Relaxed structures from a DFT study of these cases:
- interstitial N in PtAl (P213)
- interstitial N next to a vacancy of Al in PtAl (P213)
- off-center N on Pt's site in PtAl (P213)
- the rearranged defect that replaces one Al with N in PtAl (P213)

They can include metastable forms and reference structures, such as a clean host or a free molecule. Learned potentials proposed many of the starting structures, and made any amorphous part.

A periodic cell (Al108NPt107), relaxed in r2SCAN:
216
Lattice="14.6395 0 0 0 14.6395 0 0 0 14.6395" pbc="T T T"
Pt 10.501 0.748 0.738
Pt 5.647 0.78 0.747
Al 11.432 3.195 0.748
Pt 0.734 10.467 0.726
Pt 10.514 10.515 0.748
Al 1.651 3.004 0.825
Al 6.581 3.224 0.754
Pt 0.761 5.595 0.767
Pt 10.514 5.636 0.754
Pt 5.647 5.657 0.751
Al 1.664 8.066 0.764
Al 6.545 8.103 0.761
Al 11.434 8.078 0.753
Pt 5.596 10.55 0.765
Al 6.521 12.972 0.77
Al 11.437 12.958 0.752
Al 1.474 13.899 0.785
N 1.561 1.093 1.328
Al 12.972 0.73 1.603
Al 8.082 0.767 1.677
Pt 4.18 3.248 1.688
Pt 9.009 3.205 1.68
Pt 13.839 3.206 1.697
Al 3.196 5.64 1.676
Al 8.082 5.656 1.676
Al 12.951 5.652 1.679
Pt 4.11 8.084 1.684
Pt 8.999 8.086 1.678
Pt 13.868 8.051 1.689
Al 8.065 10.53 1.671
Al 12.97 10.509 1.67
Al 3.149 10.555 1.664
Pt 4.012 13.008 1.66
Pt 8.994 12.957 1.676
Pt 13.931 12.985 1.663
Al 3.359 0.854 1.829
Al 0.862 1.622 3.103
Al 5.688 1.707 3.219
Al 10.542 1.682 3.179
Pt 1.7 4.09 3.176
Pt 6.587 4.148 3.209
Pt 11.437 4.137 3.205
Al 0.763 6.542 3.197
Al 5.64 6.573 3.196
Al 10.514 6.565 3.202
Pt 1.679 8.997 3.194
Pt 6.556 9.021 3.193
Pt 11.439 8.996 3.192
Al 0.76 11.428 3.159
Al 10.517 11.433 3.184
Al 5.614 11.466 3.188
Pt 6.568 13.886 3.197
Pt 11.437 13.876 3.18
Pt 1.699 13.796 3.364
Pt 13.004 1.655 4.044
Pt 8.103 1.687 4.125
Al 4.135 4.141 4.128
Al 9.004 4.125 4.123
Al 13.897 4.102 4.114
Pt 12.957 6.549 4.129
Pt 3.192 6.56 4.125
Pt 8.075 6.574 4.129
Al 4.12 8.988 4.117
Al 8.996 9.004 4.114
Al 13.875 8.988 4.116
Pt 3.213 11.413 4.133
Pt 8.075 11.444 4.116
Pt 12.947 11.438 4.095
Al 4.151 13.868 4.139
Al 9.001 13.879 4.11
Al 13.884 13.864 4.1
Pt 3.259 1.712 4.199
Pt 0.775 0.753 5.622
Pt 10.542 0.758 5.611
Al 1.685 3.196 5.64
Al 6.577 3.204 5.647
Al 11.467 3.188 5.615
Pt 0.763 5.625 5.633
Pt 5.645 5.645 5.64
Pt 10.522 5.63 5.632
Al 1.678 8.073 5.641
Al 6.562 8.088 5.642
Al 11.442 8.076 5.637
Pt 0.753 10.505 5.626
Pt 5.637 10.514 5.635
Pt 10.52 10.513 5.628
Al 6.568 12.955 5.641
Al 11.446 12.954 5.625
Pt 5.661 0.756 5.651
Al 1.681 12.91 5.709
Al 12.98 0.755 6.528
Pt 13.888 3.184 6.549
Al 12.959 10.511 6.549
Al 3.218 0.751 6.579
Al 8.101 0.76 6.558
Pt 4.147 3.212 6.581
Pt 9.024 3.195 6.562
Al 3.202 5.642 6.566
Al 8.09 5.643 6.562
Al 12.967 5.631 6.558
Pt 4.126 8.07 6.569
Pt 9.01 8.075 6.561
Pt 13.884 8.067 6.567
Al 3.201 10.5 6.563
Al 8.084 10.519 6.557
Pt 4.132 12.941 6.572
Pt 13.876 12.944 6.558
Pt 9.012 12.954 6.552
Al 0.767 1.675 8.063
Al 5.654 1.679 8.083
Al 10.531 1.672 8.067
Pt 1.684 4.121 8.079
Pt 6.571 4.133 8.077
Pt 11.45 4.116 8.066
Al 0.761 6.55 8.089
Al 5.642 6.564 8.087
Al 10.524 6.555 8.081
Pt 1.678 8.993 8.081
Pt 6.56 9.007 8.078
Pt 11.444 9 8.075
Al 0.751 11.42 8.084
Al 5.643 11.434 8.085
Al 10.519 11.434 8.075
Pt 1.688 13.874 8.077
Pt 6.573 13.879 8.076
Pt 11.446 13.881 8.061
Pt 3.203 1.685 9
Pt 8.086 1.682 9.001
Pt 12.957 1.678 8.988
Al 4.122 4.133 8.993
Al 9.007 4.121 8.994
Al 13.883 4.111 8.991
Pt 3.193 6.562 9.019
Pt 8.076 6.567 9.007
Pt 12.957 6.552 9.006
Al 4.116 8.994 9.009
Al 8.998 8.996 8.997
Al 13.875 8.988 9.005
Pt 3.195 11.428 8.999
Pt 8.076 11.441 9.005
Pt 12.95 11.432 9.001
Al 4.126 13.87 9.002
Al 9.004 13.873 8.993
Al 13.872 13.868 8.987
Pt 0.747 0.746 10.483
Pt 10.515 0.75 10.509
Pt 5.638 0.756 10.515
Al 1.679 3.191 10.524
Al 6.569 3.207 10.511
Al 11.437 3.191 10.511
Pt 0.759 5.616 10.536
Pt 5.638 5.648 10.521
Pt 10.517 5.631 10.519
Al 1.671 8.072 10.532
Al 6.553 8.092 10.529
Al 11.438 8.076 10.519
Pt 0.744 10.511 10.526
Pt 5.618 10.524 10.526
Pt 10.509 10.511 10.514
Al 1.67 12.942 10.495
Al 6.553 12.958 10.522
Al 11.435 12.954 10.512
Al 3.203 0.755 11.416
Al 8.083 0.757 11.435
Al 12.956 0.752 11.423
Pt 4.135 3.22 11.409
Pt 9.002 3.2 11.436
Pt 13.876 3.189 11.426
Al 8.08 5.647 11.439
Al 12.961 5.631 11.443
Pt 8.999 8.083 11.447
Al 8.069 10.523 11.442
Al 12.956 10.514 11.443
Pt 4.1 12.943 11.445
Pt 13.883 12.945 11.44
Pt 8.998 12.954 11.439
Al 3.189 5.627 11.462
Pt 4.11 8.083 11.459
Pt 13.882 8.063 11.451
Al 3.176 10.53 11.459
Al 0.726 1.62 12.938
Al 5.668 1.686 12.936
Al 10.518 1.679 12.95
Pt 6.556 4.132 12.948
Pt 11.447 4.111 12.944
Pt 1.679 13.918 12.94
Pt 11.44 13.884 12.945
Pt 1.671 4.036 13.003
Al 0.761 6.525 12.976
Al 5.632 6.574 12.962
Al 10.519 6.558 12.959
Pt 1.674 8.999 12.96
Pt 6.539 9.025 12.965
Pt 11.438 9.003 12.954
Al 10.513 11.44 12.957
Al 0.755 11.463 12.998
Al 5.608 11.457 12.976
Pt 6.554 13.884 12.957
Pt 3.261 1.689 13.81
Pt 8.079 1.694 13.874
Pt 12.98 1.674 13.89
Al 4.115 4.129 13.882
Al 9 4.129 13.869
Al 13.887 4.078 13.898
Pt 12.956 6.543 13.884
Pt 3.186 6.555 13.886
Pt 8.07 6.576 13.879
Al 4.088 9.021 13.894
Al 8.986 9.01 13.875
Al 13.868 8.985 13.88
Pt 12.95 11.449 13.889
Pt 3.141 11.477 13.913
Pt 8.06 11.451 13.885
Al 4.094 13.884 13.881
Al 8.986 13.877 13.872
Al 13.879 13.912 13.879

A periodic cell (Al107NPt108), relaxed in r2SCAN:
216
Lattice="14.6395 0 0 0 14.6395 0 0 0 14.6395" pbc="T T T"
Pt 0.743 0.745 0.747
Al 1.661 3.194 0.742
Al 6.552 3.167 0.726
Pt 0.751 5.634 0.742
Pt 5.636 5.611 0.734
Pt 10.521 5.639 0.749
Al 11.447 8.089 0.746
Pt 5.626 0.751 0.766
Pt 10.497 0.757 0.761
Al 11.435 3.198 0.75
Al 1.683 8.066 0.756
Al 6.559 8.06 0.773
Pt 0.753 10.512 0.754
Pt 5.641 10.486 0.78
Pt 10.513 10.529 0.759
Al 1.677 12.95 0.758
Al 6.55 12.954 0.777
Al 11.429 12.97 0.768
Pt 4.103 3.166 1.589
Pt 9.017 8.109 1.649
Al 3.198 0.747 1.672
Al 8.05 0.773 1.702
Al 12.94 0.759 1.678
Pt 9.007 3.169 1.669
Pt 13.866 3.187 1.668
Al 3.206 5.59 1.74
Al 12.959 5.636 1.667
Al 8.108 5.664 1.653
Pt 4.13 8.057 1.67
Pt 13.873 8.084 1.672
Al 3.204 10.507 1.679
Al 8.06 10.502 1.706
Al 12.953 10.528 1.676
Pt 4.124 12.939 1.687
Pt 8.984 12.962 1.7
Pt 13.875 12.962 1.685
Pt 6.717 4.15 3.115
Al 0.741 1.667 3.196
Al 10.486 1.69 3.216
Pt 1.568 4.109 3.16
Pt 11.43 4.121 3.191
Al 5.56 6.408 3.214
Al 0.732 6.565 3.171
Al 10.549 6.566 3.175
Pt 6.532 8.882 3.248
Pt 1.662 9.023 3.167
Pt 11.428 9.014 3.187
Al 0.746 11.447 3.2
Al 5.644 11.408 3.213
Al 10.504 11.454 3.202
Pt 1.672 13.878 3.188
Pt 6.541 13.903 3.202
Pt 11.413 13.902 3.205
Al 5.599 1.799 3.277
Pt 3.173 1.601 4.113
Pt 12.934 1.685 4.124
Al 9.005 4.112 4.144
Al 13.842 4.117 4.119
Pt 4.142 4.209 4.141
Pt 8.161 6.581 4.075
Pt 12.952 6.578 4.113
Pt 3.121 6.729 4.121
Al 4.128 9.006 4.134
Al 8.987 9.015 4.122
Al 13.868 9.018 4.109
Pt 3.19 11.43 4.12
Pt 8.057 11.435 4.125
Pt 12.938 11.458 4.119
Al 4.117 13.855 4.117
Al 8.96 13.901 4.133
Al 13.862 13.889 4.117
Pt 8.022 1.708 4.162
Pt 5.611 0.711 5.62
Pt 0.749 0.755 5.631
Pt 10.477 0.785 5.646
Al 1.751 3.219 5.585
Al 6.151 4.231 5.605
Pt 0.74 5.642 5.605
Pt 10.529 5.658 5.635
Al 11.451 8.106 5.633
Pt 0.745 10.527 5.637
Pt 10.517 10.539 5.633
Al 1.666 12.961 5.632
Al 6.542 12.953 5.643
Al 11.42 12.983 5.641
Al 11.41 3.209 5.651
Al 6.529 7.913 5.705
Al 1.657 8.108 5.66
Pt 5.644 10.488 5.651
N 6.401 6.004 6.186
Al 3.23 5.588 6.382
Al 8.029 0.797 6.549
Pt 8.912 3.227 6.544
Pt 13.897 3.201 6.542
Al 3.192 0.738 6.553
Al 12.949 0.775 6.552
Al 12.963 5.646 6.554
Pt 4.08 8.118 6.596
Pt 9.049 8.119 6.566
Pt 13.877 8.091 6.563
Al 3.182 10.547 6.561
Al 8.074 10.52 6.562
Al 12.952 10.54 6.557
Pt 4.107 12.938 6.572
Pt 8.985 12.966 6.565
Pt 13.872 12.966 6.56
Pt 4.153 3.145 6.698
Al 8.206 5.708 6.681
Pt 1.68 4.134 8.047
Al 5.734 6.51 7.986
Al 0.786 6.568 8.05
Al 0.764 1.682 8.058
Al 5.671 1.661 8.064
Al 10.5 1.704 8.067
Pt 11.454 4.126 8.075
Al 10.56 6.584 8.093
Pt 1.671 9.028 8.1
Pt 6.577 8.978 8.067
Pt 11.458 9.026 8.087
Al 5.639 11.423 8.085
Al 0.747 11.45 8.087
Al 10.515 11.453 8.078
Pt 1.678 13.873 8.076
Pt 6.563 13.869 8.079
Pt 11.438 13.901 8.071
Pt 6.597 4.05 8.227
Pt 3.246 6.521 8.89
Pt 3.174 1.661 9.003
Pt 8.105 1.654 9.02
Pt 12.96 1.687 8.993
Al 4.126 4.111 9.011
Al 9.035 4.109 9.011
Al 13.889 4.121 8.98
Pt 12.983 6.568 8.998
Al 4.132 8.979 9.008
Al 9.012 9.015 9.007
Al 13.875 9.006 9.007
Pt 3.195 11.427 9.014
Pt 8.073 11.438 9.009
Pt 12.949 11.454 9.009
Al 4.116 13.864 9.005
Al 9.003 13.865 8.999
Al 13.875 13.885 8.995
Pt 8.132 6.583 9.064
Pt 5.637 0.742 10.511
Pt 0.755 0.752 10.507
Pt 10.52 0.753 10.515
Al 1.683 3.2 10.497
Al 11.451 3.195 10.516
Pt 0.786 5.644 10.483
Pt 5.656 5.639 10.505
Pt 10.542 5.637 10.523
Al 1.71 8.063 10.493
Al 6.568 8.074 10.522
Al 11.456 8.083 10.523
Pt 0.758 10.511 10.516
Pt 5.643 10.501 10.52
Pt 10.523 10.523 10.521
Al 6.558 12.948 10.527
Al 1.68 12.953 10.52
Al 11.441 12.967 10.522
Al 6.563 3.155 10.58
Al 3.2 0.743 11.435
Al 8.084 0.738 11.445
Al 12.964 0.761 11.435
Pt 4.116 3.181 11.436
Pt 9.013 3.183 11.446
Pt 13.893 3.197 11.425
Al 3.216 5.638 11.407
Al 12.982 5.64 11.43
Pt 4.124 8.058 11.432
Pt 13.905 8.074 11.441
Al 3.205 10.506 11.443
Al 12.967 10.522 11.443
Pt 9.006 12.946 11.449
Pt 13.887 12.953 11.441
Al 8.099 5.629 11.452
Pt 9.024 8.088 11.455
Al 8.081 10.519 11.45
Pt 4.125 12.94 11.45
Al 0.757 1.674 12.947
Pt 1.683 4.122 12.934
Pt 11.454 4.121 12.946
Al 5.644 6.549 12.948
Al 0.776 6.553 12.946
Pt 1.692 8.992 12.949
Al 5.631 1.655 12.962
Al 10.524 1.673 12.96
Pt 6.57 4.113 12.956
Al 10.535 6.559 12.956
Pt 6.562 8.993 12.962
Pt 11.449 9.011 12.953
Al 0.764 11.434 12.962
Al 5.64 11.423 12.973
Al 10.519 11.444 12.967
Pt 1.683 13.878 12.955
Pt 6.559 13.869 12.963
Pt 11.439 13.885 12.956
Pt 3.186 1.667 13.874
Pt 8.077 1.668 13.874
Pt 12.955 1.68 13.881
Al 4.112 4.116 13.85
Al 9.01 4.11 13.876
Al 13.882 4.115 13.867
Pt 3.201 6.543 13.89
Pt 8.084 6.567 13.873
Pt 12.966 6.564 13.874
Al 4.122 8.98 13.878
Al 9 9.013 13.869
Al 13.885 9.001 13.871
Pt 3.199 11.426 13.887
Pt 8.069 11.44 13.903
Pt 12.952 11.447 13.885
Al 4.118 13.866 13.885
Al 8.994 13.871 13.888
Al 13.875 13.875 13.874

A periodic cell (Al107NPt108), relaxed in r2SCAN:
216
Lattice="14.6395 0 0 0 14.6395 0 0 0 14.6395" pbc="T T T"
Pt 10.501 0.748 0.744
Pt 5.632 0.778 0.741
Al 6.585 3.205 0.735
Al 11.377 3.2 0.71
Pt 5.635 5.633 0.746
Pt 10.515 5.647 0.744
Pt 0.764 0.844 0.792
Pt 0.784 5.601 0.781
Al 1.697 8.073 0.761
Al 6.569 8.079 0.762
Al 11.451 8.076 0.752
Pt 0.762 10.512 0.753
Pt 5.645 10.515 0.756
Pt 10.522 10.509 0.756
Al 1.664 12.975 0.759
Al 6.557 12.968 0.765
Al 11.434 12.952 0.758
Pt 4.103 3.168 1.582
Pt 13.708 3.179 1.609
Al 1.635 3.376 1.587
Al 3.194 0.749 1.657
Al 12.928 0.723 1.665
Al 8.063 0.764 1.68
Pt 9.009 3.188 1.666
Al 12.971 5.637 1.657
Al 8.092 5.661 1.667
Pt 4.146 8.069 1.683
Pt 9.018 8.081 1.685
Pt 13.893 8.083 1.672
Al 3.21 10.518 1.676
Al 8.082 10.517 1.68
Al 12.962 10.517 1.678
Pt 4.121 12.946 1.674
Pt 13.882 12.946 1.686
Pt 8.997 12.955 1.686
Al 3.22 5.599 1.776
Pt 6.645 4.149 3.134
Al 5.588 1.743 3.209
Al 10.483 1.668 3.2
Pt 11.444 4.109 3.195
Al 5.611 6.505 3.223
Al 10.544 6.546 3.197
Al 0.81 6.554 3.161
Pt 1.694 9.014 3.183
Pt 6.565 8.989 3.194
Pt 11.462 8.984 3.197
Al 0.749 11.42 3.206
Al 5.648 11.431 3.196
Al 10.514 11.425 3.201
Pt 1.669 13.844 3.198
Pt 6.544 13.906 3.201
Pt 11.418 13.865 3.198
Al 0.609 1.507 3.273
N 1.031 3.33 3.397
Pt 3.202 1.449 4.117
Pt 12.872 1.619 4.148
Pt 8.042 1.695 4.135
Pt 4.002 4.048 4.136
Al 13.957 4.029 4.067
Al 9.004 4.117 4.121
Pt 13.025 6.518 4.09
Pt 3.142 6.645 4.122
Pt 8.088 6.575 4.118
Al 4.141 9.002 4.125
Al 9.008 8.993 4.116
Al 13.892 8.981 4.123
Pt 3.197 11.417 4.134
Pt 8.073 11.439 4.123
Pt 12.944 11.419 4.127
Al 4.15 13.79 4.129
Al 13.852 13.834 4.147
Al 8.979 13.883 4.121
Al 1.731 3.305 5.285
Al 6.474 3.247 5.605
Al 11.441 3.197 5.638
Pt 10.527 5.634 5.625
Pt 0.747 5.676 5.634
Al 11.463 8.058 5.628
Pt 0.755 10.508 5.647
Pt 5.644 10.521 5.645
Pt 10.515 10.503 5.637
Al 6.564 12.96 5.649
Al 11.427 12.951 5.645
Pt 0.762 0.711 5.668
Pt 10.49 0.741 5.652
Pt 5.642 0.754 5.654
Pt 5.681 5.699 5.67
Al 1.685 8.092 5.66
Al 6.576 8.091 5.651
Al 1.679 12.937 5.658
Pt 13.95 3.186 6.494
Al 3.22 5.581 6.463
Al 12.968 5.619 6.535
Al 3.179 0.745 6.585
Al 8.069 0.774 6.569
Al 12.96 0.758 6.575
Pt 8.985 3.199 6.554
Al 8.087 5.651 6.557
Pt 4.133 8.077 6.577
Pt 9.022 8.081 6.564
Pt 13.872 8.08 6.579
Al 3.208 10.517 6.575
Al 8.085 10.522 6.566
Al 12.954 10.521 6.564
Pt 13.872 12.941 6.583
Pt 4.127 12.954 6.58
Pt 8.993 12.961 6.57
Pt 4.107 3.115 6.674
Pt 1.678 4.136 8.031
Al 0.775 1.695 8.059
Al 5.652 1.679 8.098
Al 10.516 1.684 8.074
Pt 6.573 4.13 8.076
Pt 11.455 4.116 8.056
Al 0.77 6.567 8.086
Al 5.652 6.564 8.083
Al 10.529 6.556 8.068
Pt 1.69 9.005 8.085
Pt 6.569 9.014 8.086
Pt 11.451 9.005 8.072
Al 0.76 11.435 8.096
Al 5.642 11.44 8.095
Al 10.517 11.438 8.082
Pt 1.683 13.865 8.097
Pt 6.56 13.881 8.094
Pt 11.441 13.881 8.082
Pt 3.175 1.682 9.021
Pt 8.076 1.691 9.009
Pt 12.964 1.697 8.987
Al 4.107 4.129 9.002
Al 9.005 4.122 8.987
Al 13.893 4.117 8.965
Pt 3.198 6.555 8.976
Pt 8.091 6.571 9.002
Pt 12.957 6.561 8.983
Al 4.124 8.999 9.006
Al 9.007 9.002 9
Al 13.879 9.005 9.006
Pt 3.198 11.446 9.021
Pt 8.078 11.448 9.012
Pt 12.951 11.446 9.013
Al 4.114 13.881 9.022
Al 8.998 13.881 9.004
Al 13.881 13.884 9.007
Pt 0.752 0.767 10.513
Pt 5.626 0.762 10.531
Pt 10.516 0.758 10.509
Al 1.673 3.221 10.502
Al 6.556 3.207 10.521
Al 11.446 3.203 10.507
Pt 5.637 5.642 10.514
Pt 10.52 5.636 10.506
Pt 0.752 5.653 10.492
Al 1.69 8.08 10.517
Al 6.567 8.081 10.523
Al 11.446 8.079 10.513
Pt 0.761 10.517 10.526
Pt 5.636 10.519 10.528
Pt 10.521 10.515 10.518
Al 1.677 12.968 10.542
Al 6.553 12.962 10.536
Al 11.44 12.962 10.526
Al 8.078 0.762 11.438
Al 12.963 0.764 11.424
Pt 4.12 3.199 11.439
Pt 9.008 3.202 11.433
Pt 13.888 3.202 11.431
Al 8.083 5.645 11.431
Al 12.966 5.643 11.424
Al 3.198 5.652 11.427
Pt 4.127 8.076 11.444
Pt 9.011 8.08 11.444
Pt 13.888 8.077 11.435
Al 8.084 10.522 11.441
Al 12.966 10.523 11.443
Pt 9.003 12.958 11.446
Al 3.186 0.778 11.46
Al 3.205 10.524 11.451
Pt 4.115 12.968 11.466
Pt 13.886 12.963 11.457
Al 10.519 1.68 12.943
Pt 1.707 4.14 12.909
Pt 11.455 4.128 12.942
Al 0.772 6.549 12.949
Al 10.533 6.561 12.949
Al 0.769 1.721 12.979
Al 5.622 1.695 12.967
Pt 6.559 4.133 12.951
Al 5.64 6.563 12.958
Pt 1.691 8.999 12.955
Pt 6.568 9.007 12.956
Pt 11.451 9.002 12.95
Al 0.766 11.448 12.968
Al 5.64 11.446 12.967
Al 10.522 11.439 12.962
Pt 1.672 13.916 12.983
Pt 6.557 13.896 12.966
Pt 11.444 13.884 12.954
Pt 3.153 1.723 13.903
Pt 8.081 1.685 13.868
Pt 12.95 1.668 13.853
Al 4.088 4.134 13.864
Al 9 4.129 13.858
Al 13.915 4.122 13.872
Pt 3.195 6.56 13.898
Pt 8.08 6.572 13.871
Pt 12.979 6.572 13.874
Al 4.125 8.998 13.881
Al 9.006 9.004 13.876
Al 13.892 8.999 13.869
Pt 3.194 11.446 13.889
Pt 8.075 11.446 13.886
Pt 12.961 11.443 13.885
Al 4.106 13.901 13.89
Al 8.995 13.877 13.876
Al 13.886 13.897 13.898
